Task: estimate the DFT (PBE) result for Co₃Al intermetallic (P3̄m1) (remark: not the ground state).
Answer: enthalpy of formation -0.06 eV/atom